Simulation summary

Calculations on the gas-phase formation of Mo(CH<sub>3</sub>O)<sub>3</sub>Cl<sub>2</sub> and HCl from Mo(CH<sub>3</sub>O)<sub>2</sub>Cl<sub>3</sub> and CH<sub>3</sub>OH by protonolysis with r2SCAN-D4//ωB97X-D3(BJ) (remark: the same calculation in ωB97M-V missed its lab check on activation energies; the saddle lies below the separated products) yield an enthalpy of activation at 298 K (doublet pathway, from separated reactants) of -25.5 kJ/mol.
Calculations on the etch reaction Ni(s) + 4 CO(g) → Ni(CO)4(g) of bulk Ni crystal (Fm-3m) with r2SCAN+rVV10 (remark: not checked against measurements) yield a ΔE<sub>rxn</sub> per atom removed (overall reaction) of -2.97 eV.
Calculations on gaseous SnF2(NH2) (name: amidodifluorotin) with binary-encounter-Bethe (BEB) theory on G0W0 levels//ωB97X-D3(BJ) (remark: this method missed its lab check) yield a maximum total EI cross section of 8.52 Å².
With r2SCAN ΔSCF on r2SCAN+rVV10 geometries, we obtain for a surface Hf atom (bonded to 7 O; 1.6 Å below the adsorbate-free surface's top heavy atom) beside intact adsorbed SiH2(NMe2)2 on hydroxylated monoclinic HfO2(-111), with 2.3 terminal OH and 2.3 bridging OH per nm² (coverage 0.76 per nm²) (remark: its lab check passed, but had no case like this; a bond of the surface opens; less sure for a transition metal in a compound) an E<sub>B</sub>(Hf 4f7/2) − E<sub>B</sub>(substrate Hf 4f7/2) of -0.08 eV, an initial-state component of the Hf 4f7/2 binding energy shift with respect to the substrate line of -0.23 eV and a core-hole screening contribution to the Hf 4f7/2 BE shift relative to the substrate signal of 0.15 eV.
With r2SCAN+rVV10, we obtain for one Kr atom in amorphous Sc2O3 (at one cell's lowest site, centred 0.6 Å from the nearest atom of the undisturbed glass, closest contact Kr to Sc 2.86 Å, at rest) (remark: a learned potential made the glass; bonds of the glass change) a rigid-host harmonic ω<sub>max</sub> of the guest of 140 1/cm, a 2nd highest harmonic frequency of the guest (host atoms fixed) of 100 1/cm and an ω<sub>harm</sub> of the guest (3rd highest mode, fixed host) of 90 1/cm.
Calculations on Si2Cl6 adsorbed on Si-terminated CoSi2(111) precovered with 5.4 CH2CHCH2 per nm² (1.12 nm² cell) with rev-vdW-DF2 (remark: the surface itself rearranges) yield a Bader charge on the adsorbate (net) of -0.01 e, an adsorption-induced work function change of -0.04 eV and a largest harmonic frequency of the adsorbed species of 590 1/cm.
With r2SCAN-D4//ωB97X-D3(BJ), we obtain for the gas-phase formation of AlH(CH<sub>3</sub>)Cl and Si(CH<sub>3</sub>)<sub>4</sub> from AlH(CH<sub>3</sub>)<sub>2</sub> and SiCl(CH<sub>3</sub>)<sub>3</sub> via ligand exchange (remark: not checked against measurements) a ΔH of reaction at 298 K of -56.4 kJ/mol.
Calculations on Sb_4 adsorbed on pristine rutile TiO<sub>2</sub>(110) (most stable cluster geometry obtained, surface reaction not included) with HSE06+D3(BJ)//r2SCAN+rVV10 (remark: the same calculation in r2SCAN+rVV10 missed its lab check; depends on the slab's thickness) yield a cluster binding energy per atom with respect to atoms in vacuum (> 0 if bound) of 2.62 eV and a fragmentation energy into adsorbed clusters of 2 and 2 atoms of 1.89 eV.
Calculations on solution-phase oxidation of the Si-Si linkage of SiF<sub>3</sub>-Si(SiH<sub>3</sub>)(GeH<sub>3</sub>)<sub>2</sub> (a molecular cluster representing SiGe) by CH3C(O)OOH in water (3 additional explicit water molecules, 1 M etchant, stepwise oxidation) with ωB97M-V/C-PCM//B3LYP-D4 (remark: this method missed its lab check) yield a complexation free energy at 25 °C (reactant complex minus separated reactants) of 29.5 kJ/mol, a free energy of TS1 (Si–O formation with H transfer) relative to the isolated reactants at 25 °C of 45.0 kJ/mol, a free energy ΔG of the reaction intermediate referenced to infinitely separated reactants (adduct, 25 °C) of 50.5 kJ/mol, a Gibbs free energy of TS2 (Si–O formation, Si–Si and O–O cleavage, H transfer) relative to the separated reactants at 25 °C of 49.8 kJ/mol and a Gibbs free energy of the product complex relative to the separated reactants at 25 °C of -486.3 kJ/mol.
Calculations on an O atom (bonded to 3 Ga; 3.85 Å from the defect) at an O vacancy holding one H (charge -1; as H on metal; the missing O was bonded to 3 Ga; nearest metals Ga at 1.7 Å, Ga at 1.7 Å, Ga at 2.0 Å, Ga at 3.3 Å and Ga at 3.3 Å) in a-Ga<sub>2</sub>O<sub>3</sub> with LAK on r2SCAN geometries (remark: such values missed their lab check; a learned potential made the glass; metals trap two of the electrons) yield a C_Q (e²qQ/h) of ¹⁷O of 5.04 MHz.
Calculations on an intermediate in the gas-phase exchange of ligands between MoO<sub>2</sub>Br<sub>2</sub> and TiCl<sub>4</sub> to give MoO<sub>2</sub>BrCl and TiBrCl<sub>3</sub> (spin singlet, original and newly formed bonds coexisting) with r2SCAN-D4//ωB97X-D3(BJ) (remark: not checked against measurements) yield a relative enthalpy at 298 K (vs. separated reactants) of 33.9 kJ/mol.
Calculations on the reaction SiF<sub>2</sub>(CH<sub>3</sub>)(N(CH<sub>3</sub>)<sub>2</sub>) + HF → SiF<sub>3</sub>N(CH<sub>3</sub>)<sub>2</sub> + CH<sub>4</sub> in the gas phase with ωB97X-D3(BJ) yield a S(products) − S(reactants) at 298 K and 1 bar of -13.1 J/(mol K) and a change in zero-point energy on reaction of 4.1 kJ/mol.